Calculated properties

| crystal | space group | theory | volume [Å³/atom] |
|---|---|---|---|
| Al5P4As | Cm | r²SCAN | 21 |
| orthorhombic Ru$_{6}$Ta$_{5}$MoNi$_{4}$ | Fmm2 | MACE-MPA-0 (machine-learned potential) | 14 |